{"compound": "Cd6S2SeTe3", "space_group": "P3m1", "system": "neutral Cd vacancy (site 6 of 6), 36-atom cell", "method": "r²SCAN", "remark": "doubtful: the moment doesn't fit the electron count, so bands are partly filled on this k-mesh", "M_tot per cell [Bohr magnetons]": 0.666, "largest atomic spin magnetic moment [Bohr magnetons]": 0.050}
{"compound": "chalcopyrite CuAlSe2", "space_group": "I-42d", "system": "Ru substituting for Al, 1 in 10", "method": "r²SCAN", "M_tot per cell [Bohr magnetons]": 1, "largest atomic spin magnetic moment [Bohr magnetons]": 0.732}
{"compound": "hexagonal WO3", "space_group": "#191", "system": "Mn at the W position, 1 of 6 replaced", "method": "r2SCAN+rVV10", "remark": "doubtful: the moment doesn't fit the electron count, so bands are partly filled on this k-mesh", "M_tot per cell [Bohr magnetons]": 4.12, "largest atomic spin magnetic moment [Bohr magnetons]": 2.251}
{"compound": "fluorite CaF2", "system": "Nb at the Ca position, doped with 7.69% niobium", "method": "HSE06", "remark": "doubtful: a missing or small moment may come from starting with too little spin, or none", "M_tot per cell [Bohr magnetons]": 1, "largest atomic spin magnetic moment [Bohr magnetons]": 0.781}
{"compound": "scheelite-type BaMoO4", "space_group": "#88", "system": "Ni at the Mo position, 1 of 4 replaced", "method": "GGA-PBEsol", "M_tot per cell [Bohr magnetons]": 4, "largest atomic spin magnetic moment [Bohr magnetons]": 1.467}
{"compound": "CaAl2SiO6", "space_group": "Cc", "system": "Cd substituting for Al (4-fold site), 1 in 8", "method": "r2SCAN+D3(BJ)", "M_tot per cell [Bohr magnetons]": 1, "largest atomic spin magnetic moment [Bohr magnetons]": 0.610}
{"compound": "InGa6AsSb6", "space_group": "#1", "system": "neutral vacant Ga site (site 3 of 6), simulation box of 42 atoms", "method": "HSE06", "remark": "doubtful", "M_tot per cell [Bohr magnetons]": 0.999, "largest atomic spin magnetic moment [Bohr magnetons]": 0.164}
{"compound": "L12 AuCu3", "space_group": "#221", "system": "Cr at the Au position, 1 of 8 replaced", "method": "mBEEF", "remark": "doubtful", "M_tot per cell [Bohr magnetons]": 3.655}
{"compound": "CaV2O5", "space_group": "#11", "system": "Se at the O position (next to 3 V), 1 of 20 replaced", "method": "LDA", "M_tot per cell [Bohr magnetons]": 0.000, "largest atomic spin magnetic moment [Bohr magnetons]": 1.021}
{"compound": "wolframite InTaO4", "space_group": "P2/c", "system": "Lu substituting for Ta, 1 in 4", "method": "r²SCAN", "M_tot per cell [Bohr magnetons]": 2, "largest atomic spin magnetic moment [Bohr magnetons]": 0.590}
{"compound": "scheelite-type LaAsO4", "system": "Sn at the As position, 1 of 4 replaced", "method": "r²SCAN", "M_tot per cell [Bohr magnetons]": 1, "largest atomic spin magnetic moment [Bohr magnetons]": 0.146}
{"compound": "LiMnPO5", "space_group": "#2", "system": "neutral vacant O site (site 4 of 5), simulation box of 32 atoms", "method": "AM05+U", "M_tot per cell [Bohr magnetons]": 0.001, "largest atomic spin magnetic moment [Bohr magnetons]": 3.737}
{"compound": "AgAlO2", "space_group": "P63/mmc", "system": "W substituting for Al, 1 in 8", "method": "GGA-PBEsol", "remark": "doubtful: the moment doesn't fit the electron count, so bands are partly filled on this k-mesh", "M_tot per cell [Bohr magnetons]": 2.562, "largest atomic spin magnetic moment [Bohr magnetons]": 1.127}
{"compound": "AgSe2O5", "space_group": "P-1", "system": "neutral O vacancy (site 5 of 5), 32-atom cell", "method": "PBEsol+D3(BJ)", "M_tot per cell [Bohr magnetons]": 0.001, "largest atomic spin magnetic moment [Bohr magnetons]": 0.006}
{"compound": "BaVSnF6", "space_group": "#1", "system": "neutral vacant F site (site 6 of 6), simulation box of 27 atoms", "method": "GGA-PBEsol", "M_tot per cell [Bohr magnetons]": 8, "largest atomic spin magnetic moment [Bohr magnetons]": 2.019}
{"compound": "La2MoO6", "space_group": "#142", "system": "Co at the Mo position, 1 of 4 replaced", "method": "r2SCAN+rVV10", "M_tot per cell [Bohr magnetons]": 3, "largest atomic spin magnetic moment [Bohr magnetons]": 1.723}
{"compound": "AgInTe2", "space_group": "#122", "system": "Mn at the Ag position, 1 of 8 replaced", "method": "r²SCAN", "remark": "doubtful: the moment doesn't fit the electron count, so bands are partly filled on this k-mesh", "M_tot per cell [Bohr magnetons]": 4.215, "largest atomic spin magnetic moment [Bohr magnetons]": 4.363}
{"compound": "ZrTiSnS6", "space_group": "#156", "system": "neutral H in an interstitial position, simulation box of 36 atoms", "method": "r2SCAN+D3(BJ)", "remark": "doubtful: the moment doesn't fit the electron count, so bands are partly filled on this k-mesh", "M_tot per cell [Bohr magnetons]": 0.572, "largest atomic spin magnetic moment [Bohr magnetons]": 0.100}
{"compound": "Cd3Zn2S4Te", "space_group": "#5", "system": "Au at the Cd position (site 1 of 3), 1 of 9 replaced", "method": "r²SCAN", "remark": "doubtful", "M_tot per cell [Bohr magnetons]": 0.500, "largest atomic spin magnetic moment [Bohr magnetons]": 0.096}
{"compound": "monoclinic wolframite-type CuWO4", "space_group": "P2/c", "system": "Y substituting for W, 1 in 4", "method": "r2SCAN+rVV10", "remark": "not the ground state; doubtful: the moment doesn't fit the electron count, so bands are partly filled on this k-mesh", "M_tot per cell [Bohr magnetons]": 2.586, "largest atomic spin magnetic moment [Bohr magnetons]": 0.960}
{"compound": "titanite-type CaGe2O5", "space_group": "#15", "system": "Fe at the Ge position (6-fold site), 1 of 8 replaced", "method": "mBEEF", "M_tot per cell [Bohr magnetons]": 4, "largest atomic spin magnetic moment [Bohr magnetons]": 3.277}
{"compound": "TiGa2F8", "space_group": "#12", "system": "Pb at the Ga position, 1 of 6 replaced", "method": "LDA+U", "M_tot per cell [Bohr magnetons]": 1, "largest atomic spin magnetic moment [Bohr magnetons]": 0.760}
{"compound": "HgRhF6", "space_group": "#148", "system": "Au at the Hg position, 1 of 4 replaced", "method": "PBE0", "M_tot per cell [Bohr magnetons]": 5, "largest atomic spin magnetic moment [Bohr magnetons]": 0.900}
{"compound": "MnZnTi2O6", "space_group": "R3", "system": "Al substituting for Zn, 1 in 4", "method": "HSEsol", "remark": "doubtful: the run may have ended in a false, metastable or unconverged electronic or spin state", "M_tot per cell [Bohr magnetons]": 19}
{"compound": "Zn2CrAl3O8", "space_group": "R-3m", "system": "Mn substituting for Cr, 1 in 4", "method": "r²SCAN", "M_tot per cell [Bohr magnetons]": 13, "largest atomic spin magnetic moment [Bohr magnetons]": 3.479}
{"compound": "HfS3", "space_group": "#11", "system": "Y at the Hf position, 1 of 8 replaced", "method": "rVV10", "remark": "doubtful", "M_tot per cell [Bohr magnetons]": 0.233, "largest atomic spin magnetic moment [Bohr magnetons]": 0.018}
{"compound": "Ba3HfSn2O9", "space_group": "#164", "system": "vanadium at the Sn position, 1 of 6 replaced", "method": "GGA-PBEsol", "M_tot per cell [Bohr magnetons]": 1, "largest atomic spin magnetic moment [Bohr magnetons]": 0.824}
{"compound": "ZnAl2SeTe3", "space_group": "#1", "system": "neutral vacant Zn site, simulation box of 35 atoms", "method": "GGA-PBEsol", "remark": "doubtful", "M_tot per cell [Bohr magnetons]": 0.298, "largest atomic spin magnetic moment [Bohr magnetons]": 0.088}
{"compound": "Ag2Al2S3Se", "space_group": "#5", "system": "P at the S position (site 1 of 2), 1 of 12 replaced", "method": "GGA-PBEsol", "M_tot per cell [Bohr magnetons]": 1, "largest atomic spin magnetic moment [Bohr magnetons]": 0.235}
{"compound": "BaCu2GeS4", "space_group": "#152", "system": "As at the S position (site 1 of 2), 1 of 36 replaced", "method": "r²SCAN", "M_tot per cell [Bohr magnetons]": 1, "largest atomic spin magnetic moment [Bohr magnetons]": 0.231}
{"compound": "InGa5Al2As8", "space_group": "#160", "system": "Pb at the Al position (site 1 of 2), 1 of 6 replaced", "method": "r²SCAN", "remark": "doubtful", "M_tot per cell [Bohr magnetons]": 0.375, "largest atomic spin magnetic moment [Bohr magnetons]": 0.043}
{"compound": "Ba3NiO4", "space_group": "#167", "system": "Na at the Ba position, 1 of 12 replaced", "method": "GGA-PBEsol", "M_tot per cell [Bohr magnetons]": 9, "largest atomic spin magnetic moment [Bohr magnetons]": 1.360}